| compound | case | method | remark | result |
|---|---|---|---|---|
| an O vacancy near the interface of Al2SiO5 on GaN(0001) | 1.1 Å into the amorphous Al2SiO5 from interface 2, the N face, (000-1), of GaN against Al2SiO5, at a site bonded to 2 Al + 1 Si | DFT-HSE06 | one site in one model; a metastable level; this method missed its lab check | ε(+1/0) − E_VBM, GaN 1.83 eV; depth of the (+1/0) level below the GaN conduction band minimum 1.39 eV; trap energy E_T − E_V for the +1/0 transition, with respect to the a-Al₂SiO₅ valence band 2.76 eV; trap depth below the conduction band of amorphous Al₂SiO₅, +1/0 transition 2.96 eV |
| α-cristobalite SiO₂(101) slab bearing 4.9 single silanols (≡Si-OH) per square nanometer of surface | band of the symmetric C-H stretch of CH2 bonded to C and N (mixed with the symmetric C-H stretch of CH3 bonded to N; the lower in wavenumber of 2 such; one mode per cell) at the reacting site after the step O-H* + Hf(NEtMe)4 → O-Hf(NEtMe)3* + HNEtMe, 1.6 nm² cell | rev-vdW-DF2 | not checked against measurements; the product may have lower forms | out-of-plane IR intensity per cell 6.5 km/mol |
| m-zirconium(IV) oxide | pair made of a calcium dopant on a zirconium site and interstitial hydrogen (Ca_Zr–Hᵢ), charge 0, spin 1/2, about C1 symmetry, nucleus: O with 1 H at 1.83 Å, 2 Zr at 2.02 to 2.09 Å and 1 Ca at 2.25 Å, 2.77 Å from the atom with the most spin | PBEsol on HSE06 geometries | this charge is never the stable one | isotropic hyperfine parameter a for ¹⁷O -2.69 MHz; anisotropic part b of the ¹⁷O hyperfine interaction (A∥ = a_iso + 2b) -4.11 MHz; ¹⁷O quadrupolar coupling constant C_Q 1.50 MHz; N↑ − N↓ in the atom's Voronoi cell 0.025 electrons |
| polar Pca2_1 Hf₀.₅Zr₀.₅O₂(001) slab between the Ta faces of two TaN(111) electrodes shorted together | 8 cation planes thick, ordered alloy, rock-salt TaN strained to fit the film, abrupt single-domain model, polarization counted from cubic fluorite, with 1/2 O added and 1/2 H added for each outermost cation at its top interface, polarized away from the top interface | LDA on r²SCAN+rVV10 geometries | the same calculation in HSE06 missed its lab check; an electrode reconstructed; a band edge may be pinned at the Fermi level | Φ_n (P pointing away from the interface) 0.18 eV; n-type SBH (polarization into the interface) 1.50 eV; hole SBH at the interface on the tail side of the polarization vector 3.84 eV; hole Schottky barrier height with polarization pointing toward the interface 2.52 eV |
| zinc blende AlN co-doped with 8.33% Be and 8.33% Si on the cation sites | stress-free, one quasi-random Al40Be4Si4N48 cell | DFT (LDA) | not checked against measurements | unit-cell edge length a 4.295 angstrom |
| GaF₃(011̄2), fivefold site | ligand transfer F* + Ga(CH3)3 → CH3* + GaF(CH3)2, which hands CH3 to a top Ga atom (originally bonded to 5 F), 2.01 nm² cell | rev-vdW-DF2//r²SCAN+rVV10 | not checked against measurements | reaction energy ΔE = E(separated products) − E(separated reactants) 0.04 eV; energy of reaction from the isolated reactants to the adsorbed products, without desorption -1.85 eV; desorption energy of the product molecule 1.89 eV |
| bare Pd(111) surface | C atom (bonded to H and 2 O) of intact adsorbed HCOOH, coverage 0.95 per nm² | r²SCAN on r²SCAN+rVV10 geometries | - | Bader charge on C in the ground state 1.62 e; Q_Bader of C (final state, incl. core-hole charge) 0.38 e; Bader electron gain ΔN of the adsorbate in response to core ionization (overestimates the transferred charge) 0.85 |
| Cl-decorated (213̄1) twin boundary in hcp Ru | one solute atom per 0.93 nm² | DFT-r2SCAN | not checked against measurements; the host has moments that may be an artifact | FS segregation energy with the solute in its most stable site on either fracture surface, substitutional site in bulk Ru as zero (negative = bound) -6.66 eV |